Simulation summary

At the vdW-DF2 level, GaAl₂As₃ in P-3m1 shows a volume of 25 Å³/atom.

According to PET-OMat-S+D3(BJ) (machine-learned potential), ordered Cd₀.₅Zn₀.₅O in P3m1 has a volume of 14 Å³/atom.

At the DFT (PBEsol) level, GaIn₂As₃ in Cmcm shows a computed band gap of 0.0 eV.

According to DFT (PBE), ordered Cd₀.₇₅Zn₀.₂₅O in C2/m has a formation energy of -1.0 eV/atom.

According to PET-OMat-S (machine-learned potential), La₄C₂N₅ in C2/m has a bulk modulus of 135 GPa.

At the DFT (PBEsol) level, ordered Hf₀.₅Ti₀.₅Si in Pmc2₁ (-3% uniaxial strain along [010]) shows a volume of 16 Å³/atom.

At the PET-OMat-S (machine-learned potential) level, potassium dichloroargentate (KAgCl₂) in P-3m1 shows an elastic constant C11 of 36.74 GPa, an elastic constant C12 of 21.85 GPa, an elastic constant C13 of 17.96 GPa, an elastic constant C33 of 48.97 GPa and an elastic constant C44 of -0.09 GPa.

According to BLYP+D3, wurtzite GaP in P63mc has an elastic constant C33 of 181.4 GPa and an elastic constant C44 of 42.54 GPa.